rhombohedral PtAgBi2O6 (space group R3), P_O center (4-fold site), 1-in-18 replacement by mBEEF (remark: doubtful: the average over energy may be far from the value at the Fermi level itself, and can even change the other way) => DOS near E_F (about ±0.4 eV) 0.255 states/eV per atom
monoclinic In2Al2N3P (space group Pm), neutral N_P center, 32 atoms/cell by HISS => DOS near E_F (about ±0.4 eV) 0.003 states/eV per atom
monoclinic Ca2OsInO6 (space group P2_1/c), neutral Ca_In center, 40 atoms/cell by PBEsol (remark: not the ground state) => total spin magnetic moment of the cell 11 μB, highest spin magnetic moment among all atomic sites 1.374 μB
TaSi2C3 (space group Cmc21) by PET-OMat-S (machine-learned potential) => minimum optical phonon frequency ω_min at the Γ point (imaginary modes negative) 111.3 1/cm
triclinic RhSi3As2 (space group P1), Ru_Rh center (site 1 of 2), 1-in-6 replacement by r2SCAN => cell length a 5.202 Å, cell parameter along the b axis 5.714 Å, unit-cell edge length c 7.783 Å, avg. dopant–NN distance (6 neighbors) 2.432 Å, volume change per atom -0.029 %
Rh2O3(II)-type Al2O3, As_O center (site 1 of 2), 1-in-24 replacement by Hartree-Fock => total spin magnetic moment of the cell 1 μB, highest spin magnetic moment among all atomic sites 0.410 μB
tetragonal MgHf2Ir3 (space group P4/mmm), (110)-oriented surface, thickness t = 6.7 Å by PBEsol => calculated energy gap 0.0 eV
monoclinic ordered CoNiGe1.5Si2.5 (space group Cm), Fe_Co center (next to 4 Ge and 4 Si), Fe doping level: 16.7% by HSE12 => DOS near E_F (about ±0.4 eV) 0.172 states/eV per atom
rhombohedral Pd3In2S2 (space group R-3m), neutral V_S center, vs. pure elements, 28 atoms/cell by PBEsol => E_f 1.9 eV
orthorhombic ordered PbSe0.6Te0.4 (space group Immm), neutral Pb_Se center (site 1 of 2), 30 atoms/cell by HSE06 => calculated energy gap between occupied and unoccupied states 0.000 eV
TaIr5 (space group Cmmm), (010) surface, 5.8 Å film by r2SCAN => ⟨d_NN⟩ 2.668 Å, vertical distance between the film's topmost and bottommost nuclei 3.662 Å, minimum nearest-neighbour distance 2.668 Å
tetragonal perovskite BaTiO3 by HSE06 => calculated largest gap near E_F 3.284 eV, calculated energy gap between occupied and unoccupied states 3.284 eV [experiment: band gap = 3.3 eV (n-type)]